Computed values

Within r²SCAN+rVV10 on rescaled rev-vdW-DF2 geometries, Sc in place of one N atom 2.1 Å below the TiN(100) surface (Sc relaxes off the site) (remark: the same calculation in rev-vdW-DF2 missed its lab check on pure metals; run without spin, though it may be magnetic; metastable, as a structure with a displaced host atom lies over 1 eV lower) is found to have a substitution energy (Sc taken from solid Sc, N returned to gaseous NH3 minus 3/2 H2) of 10.89 eV and a segregation energy (from the like site 4.3 Å deep, negative if this site is favored) of 0.29 eV.
Within r²SCAN-D4//ωB97X-D3(BJ), RuOF$_3$I + HI → RuOF$_2$I$_2$ + HF (gas-phase protonolysis) (remark: the same calculation in ωB97M-V missed its lab check on activation energies) is found to have an activation enthalpy at 298 K (from separated reactants, singlet path) of 12.8 kJ/mol.
Within DD-PBE0 on HSE06 geometries, the vanadium interstitial in zinc blende Si$_{0.5}$Ge$_{0.5}$ (space group F-43m) (an ordered alloy, charge 0, spin 1/2, about C3v symmetry, nucleus: Si with 4 Ge at 2.40 Å, 9.93 Å from the atom with the most spin, mean of 3 alike) (remark: the ground state is unsure) is found to have a net spin on the atom (in its Voronoi cell) of 0.000 electrons.
Cl on C's site next to P on Si's site in 4H-SiC (space group P63mc) (4H polytype, charge +2, Cs symmetry, local vibrational mode: the 2nd highest of 3, mostly of atoms other than the defect's P, in a phonon gap) was studied in DFT (r2SCAN) (remark: its lab check passed, but had no case like this), where its harmonic wavenumber equals 674 cm-1.
A C atom (in CH3Ga; bonded to 3 H and Ga) of reacted GaMe3 (split into CH3Ga (on Ga and N) and 2 × CH3 (on Ga)) on clean (10-10) surface of GaN (surface coverage 1.01 nm⁻²) was studied in PBEsol ΔSCF on r²SCAN+rVV10 geometries (remark: not checked against measurements; other products may be lower), where its core-level C 1s binding-energy shift (relative to C bonded to 3 H and Ga in gaseous GaMe3) equals 0.14 eV.
Ni(CH2CHCH2)Cp adsorbed on Al/Ni-terminated NiAl(110) precovered with 22.4 Ni per nm² (in-plane cell area 0.94 nm²) was studied in RPBE//rev-vdW-DF2 (remark: the same calculation in rev-vdW-DF2 missed its lab check on clean surfaces), where its formation energy (against Ni(CH2CHCH2)Cp(g)) equals -1.62 eV.
A Zn atom (bonded to 4 O; 2.46 Å from the defect) at interstitial H (charge +1; as a hydroxyl; nearest metals Zn at 2.5 Å, Ga at 2.6 Å, In at 2.6 Å, In at 2.7 Å and In at 2.7 Å) in amorphous mixed oxide of indium, gallium and zinc in the atomic proportions 2:3:1 was studied in DFT (r2SCAN) (remark: such values missed their lab check; a learned potential made the glass), where its quadrupole coupling C_Q of ⁶⁷Zn equals 24.6 MHz and its field-gradient asymmetry η equals 0.74.
the reaction Sc(cyclo[CCHCHCHCH])(Me-amd)(Cp)* → Sc(Me-amd)(Cp)* + cyclo[CCHCHCHCH]* on Sc/Si-terminated ScSi(010) (axes c < a < b) (Me-amd: N,N'-dimethylacetamidinate) was studied in harmonic transition-state theory on optB88-vdW//rev-vdW-DF2 (remark: the same calculation in rev-vdW-DF2 missed its lab check on barriers; an adsorbate's ring lies on the surface, and has nearly left its metal; the saddle is mainly another motion than the bond's breaking), where its log10 of the forward rate constant in s⁻¹ (200 °C) equals 10.8, its log10 of the forward rate constant in s⁻¹ (300 °C) equals 11.2 and its log10 of the forward rate constant in s⁻¹ (400 °C) equals 11.5.
Within harmonic transition-state theory on RPBE//rev-vdW-DF2, the reaction Rh(C2H4)2(acac)* → Rh(C2H4)2* + acac* on Rh(211) precovered with 7.3 CO per nm² (1.78 nm² cell, acac: acetylacetonate) (remark: the barrier may be far too high, as the path may not begin at the reactant's lowest pose; a lower path may have been missed; may be too fast, as any rise to the separated fragments isn't counted; the reactant is unbound in this method, so this means little) is found to have a log10 of the forward rate constant in s⁻¹ (200 °C) of -7.1, a log10 of the forward rate constant in s⁻¹ (300 °C) of -3.6 and a log10 of the forward rate constant in s⁻¹ (400 °C) of -1.1.
Within DFT (r2SCAN), a Ga atom (bonded to 4 O; 3.71 Å from the defect) at interstitial H (charge -1; as H on metal; nearest metals In at 1.9 Å, In at 2.0 Å, Ga at 3.2 Å, Ga at 3.2 Å and In at 3.5 Å) in amorphous In-Ga-O with In:Ga = 1:2 (remark: not checked against measurements; a learned potential made the glass; usually not the lowest form at this charge; includes a lasting rearrangement of the glass; without the cell's charged background, about 0.2 eV higher per unit of positive charge; with the core hole its sign may differ) is found to have an initial-state Ga 1s binding-energy shift (relative to its element's mean in the defect-free film) of -0.04 eV and an initial-state Ga 1s binding-energy shift (relative to the same atom without the defect) of 0.02 eV.
Within hybrid DFT (HSE06), the N–Cl complex (N$_\text{O}$–Cl$_\text{O}$) in monoclinic ZrO$_2$ (space group P2$_1$/c) (charge +1, spin 1/2, on the O site with 3 Zr at a mean 2.09 Å and the O site with 3 Zr at a mean 2.09 Å, about C1 symmetry, nucleus: N with 3 Zr at 2.16 to 2.23 Å, part of the defect and with the most spin) (remark: this charge is never the stable one) is found to have a net p spin on the atom (in its PAW sphere) of 0.522 electrons.
An O atom (bonded to 3 In and 1 Zn; 3.91 Å from the defect) at interstitial H (charge +1; as a hydroxyl; nearest metals Zn at 2.2 Å, In at 2.6 Å, In at 2.7 Å, In at 2.7 Å and In at 2.9 Å) in amorphous In-Zn-O with In:Zn = 1:1 was studied in HSE06 on r²SCAN geometries (remark: such values missed their lab check; a learned potential made the glass), where its quadrupole coupling C_Q of ¹⁷O equals -2.38 MHz.
Within r²SCAN+rVV10, the etch step *PdBr + *Br → PdBr2(g) (the Pd is an adatom, and takes Br from the terrace) on Pd(111) with a terrace Br coverage of 3.8 nm⁻² (surface area of 1.05 nm² per cell) (remark: not checked against measurements; r2SCAN+rVV10's magnetism here may be an artefact; the open-shell product is less sure; the saddle may be that of another motion) is found to have an overall barrier (largest rise from any state to a later one, desorption included) of 4.11 eV.
Within HISS, the H–Y complex (H$_\text{i}$–Y$_\text{Hf}$) in monoclinic HfO$_2$ (total magnetic moment 0 μB for q = 0 and 1 μB for q = -1) (remark: one charge is never the lowest (negative U); this method missed its lab check) is found to have a transition level above valence band (0/-1) of 6.35 eV and a transition level below conduction band (0/-1) of 0.22 eV.
Within DFT (r2SCAN), H diffusion along the Σ9 (114)[1-10] symmetric tilt grain boundary in bcc W (remark: this method missed its lab check) is found to have an energy of the substitutional H above the most stable state of H there of 1.99 eV and an energy of the interstitial H above the most stable state of H there of 0.00 eV.
Within optB88-vdW on rev-vdW-DF2 geometries, an ordered monolayer of the alcohol C8H18O (R-OH → RO* + H*, R = octyl, H* on a surface anion) on bare wurtzite ZnO(10-10) (3.98 molecules per nm², 2 per cell) (remark: not checked against measurements; protons moved, so the layer isn't quite the equation's product) is found to have a reaction energy per molecule (from the uncoated surface and the gas, negative if favourable) of -2.30 eV.
the cleavage of CHNH$_2$* into CNH$_2$* and H* on the Al/Cu-terminated (101) surface of θ-phase CuAl$_2$ was studied in RPBE//rev-vdW-DF2, where its activation barrier from the adsorbed reactant equals 1.10 eV.
a short-circuited Ag(001)/PbTiO$_3$(001)/Ag(001) capacitor with a tetragonal P4mm film (16 cation planes thick, TiO$_2$ bottom and PbO top terminations, fcc Ag coherently strained to the film, atomically sharp monodomain model, upward polarization (toward the top interface)) was studied in RPBE on r²SCAN+rVV10 geometries (remark: the same calculation in HSE06 missed its lab check; the electrode is strained by up to 5.0%; sensitive to the k-mesh; a band edge is near the Fermi level in r2SCAN+rVV10, so carriers may spill into the film), where its electron barrier (interface that the polarization points away from) equals 0.98 eV, its electron barrier (interface that the polarization points toward) equals 0.09 eV, its hole barrier (interface that the polarization points away from) equals 0.76 eV and its hole barrier (interface that the polarization points toward) equals 1.64 eV.
Within DFT-PBEsol, the Zn_4 cluster on α-cristobalite SiO$_2$(101) (2.4 OSiMe3/nm², 2.4 OH/nm²) (most stable cluster geometry obtained, surface reaction not included) (remark: the same calculation in r2SCAN+rVV10 missed its lab check; an atom lies within the surface; may include a change of the surface itself; includes the cost of raising sunken adatoms to the surface) is found to have an energy to detach one atom as an isolated adatom of 0.83 eV.
Within LAK on r²SCAN geometries, an O atom (bonded to 1 Ga and 2 Zn; 2.28 Å from the defect) at interstitial H (charge -1; as a hydroxyl; nearest metals Ga at 2.4 Å, Ga at 2.5 Å, Ga at 2.5 Å, Ga at 2.7 Å and Ga at 2.9 Å) in amorphous Ga-Zn-O with Ga:Zn = 5:1 (remark: such values missed their lab check; a learned potential made the glass; metals trap two of the electrons; includes a lasting rearrangement of the glass) is found to have a quadrupole coupling C_Q of ¹⁷O of 3.81 MHz.
Within DFT (r2SCAN), the bcc Mo Σ7(321)[-111] symmetric tilt GB with Mn solute (substitutional at Mo site, 1.08 solute atoms/nm²) (remark: the functionals differ on the solute's moment) is found to have a magnetic moment of the Mn solute of 2.77 μB.
Within optB88-vdW on rev-vdW-DF2 geometries, an ordered monolayer of the sulfonic acid C8H18O3S (R-SO3H → RSO3* + ½ H2, R = octyl) on pristine (111) facet of Pt (packing density 4.28 molecules/nm², 2 per supercell) (remark: this kind of calculation missed its lab check; such changes were mostly too negative; noisy by about 0.05 eV; includes a rearrangement of the surface) is found to have a change in work function on coating of -1.48 eV.
a 6-layer stack of WSe2 in AbA CaC AbA BcB AbA BcB stacking (sites lettered from the bottom, anions in capitals) was studied in HSE06 on r²SCAN+rVV10 geometries (remark: not checked against measurements), where its valence band maximum relative to the vacuum above (at Γ) equals -5.258 eV, its share of the valence band maximum on layer 1 from the bottom equals 1 %, its share of the valence band maximum on layer 2 from the bottom equals 8 %, its share of the valence band maximum on layer 3 from the bottom equals 25 %, its share of the valence band maximum on layer 4 from the bottom equals 38 % and its share of the valence band maximum on layer 5 from the bottom equals 23 %.
Within DFT (r2SCAN), the Te–Sb complex (Te$_\text{Si}$–Sb$_\text{Si}$) in diamond cubic Si (total magnetic moment 1 μB for q = +2 and 0 μB for q = +1) (remark: it has rearranged away from the named sites; the pair isn't bound at some charges; one vibration describes it poorly; such values missed their lab check) is found to have an effective phonon energy (charge +2, along the +2/+1 configuration coordinate) of 8 meV, a Huang Rhys factor (charge +1, from the geometry of charge +2) of 20 and an effective phonon energy (charge +1, along the +2/+1 configuration coordinate) of 10 meV.
Within DD-PBE0 on HSE06 geometries, a Sc dopant on a Si site (Sc$_\text{Si}$) in beta-Si$_3$N$_4$ (charge 0, spin 1/2, about Cs symmetry, nucleus: Si with 4 N at 1.73 to 1.75 Å, 3.33 Å from the atom with the most spin, mean of 4 alike) (remark: the isotropic part lacks core polarization) is found to have an isotropic ²⁹Si hyperfine coupling a of 4.69 MHz and an axial ²⁹Si hyperfine coupling b (A∥ = a + 2b) of -0.51 MHz.
Within ωB97X-D3(BJ), the gas-phase protolysis TiCpCl3 + HI → TiCpCl2I + HCl is found to have a reaction entropy at 298 K and 1 bar of -6.5 J/(mol K) and a zero-point contribution to the reaction enthalpy of 2.2 kJ/mol.
Within ωB97X-D3(BJ), the transition state of the gas-phase protolysis PtF6 + CH3OH → Pt(CH3O)F5 + HF (triplet path, step 1 of 2) is found to have a magnitude of the imaginary frequency of 24 cm-1, a total Hirshfeld charge on the first reactant's atoms of -0.23 e and a net spin population on the first reactant's atoms of 1.00.
gaseous SnH2(CF3) (name: dihydrido(trifluoromethyl)tin) was studied in binary-encounter-Bethe (BEB) theory on Hartree-Fock orbitals with an ωB97M-V threshold (remark: this method missed its lab check), where its peak total electron-impact ionization cross section equals 8.36 Å².
a substrate-free HfO$_2$ film 6 cation layers thick, cut parallel to the (101) plane of the tetragonal P42/nmc crystal (indexed on a 3.6 × 3.6 × 5.2 Å cell, with 2 H2O taken up on each face, doped with 1 Ti for Hf per 45 Å² cell, dopants in the outermost cation layer at the face with the lower vacuum level before doping) was studied in r²SCAN+rVV10 (remark: not checked against measurements; includes the doped film's leaving its phase), where its solution energy (taking up rutile TiO2 and giving off monoclinic HfO2) equals -0.400 eV per Ti.
Within HSE06 ΔSCF on r²SCAN geometries, the vacancy–Be complex (V$_\text{N}$–Be$_\text{Al}$) in 2H-AlN (charge +2, atom: Al with 4 N at 1.82 to 2.22 Å, 2.6 Å from the defect) (remark: such values missed their lab check, which had only other elements) is found to have a core-level Al 2p binding-energy shift (relative to the perfect crystal) of 1.39 eV.
the reaction NbBr5* → NbBr4* + Br* on Si-terminated NbSi2(10-12) precovered with 7.8 Cl per nm² (1.53 nm² cell) was studied in rev-vdW-DF2 (remark: this method missed its lab check on clean surfaces' barriers; the layer has a lower arrangement that the search missed; the surface itself rearranges; the layer rearranges into a higher form than its reference, and a lower one may exist; any barrier to entering the layer is left out), where its energy of the transition state relative to the gas-phase reactant equals 0.11 eV.
Within optB88-vdW//rev-vdW-DF2, Co(tmeda)Cl2 adsorbed on Co/Si-terminated CoSi(100) precovered with 6.4 Cl per nm² (1.56 nm² cell, tmeda: tetramethylethylenediamine) (remark: the same calculation in rev-vdW-DF2 missed its lab check on clean surfaces; it binds differently on the clean surface) is found to have a change in adsorption energy from the clean surface (positive if weaker) of 2.23 eV.